Simulation summary

AgLi (I4₁/amd) by LAK (remark: doubtful: it includes the strain energy of another functional's geometry) -> alloy formation energy referenced to the P63/mmc phases of lithium and silver -120.7 meV atom⁻¹